With MACE-MPA-0 (machine-learned potential), we obtain for Zn15P2S13 (Cm) (middle impurity pair) an energy of the pair relative to the two isolated defects of 0.019 eV.